We ran revPBE on Zn2SiGeP4 (space group I-4) and found that its directionally averaged hole effective mass (harmonic mean) is 0.270 mₑ.